crystal	system	method	migration barrier for interstitial H along the easiest path, by HSE06 [eV]
brunogeierite (Fe2GeO4)	ion: H, by: interstitial, directions: 1	a search for hops corrected in HSE06 (with a learned potential, which alone relaxed some or all structures)	0.18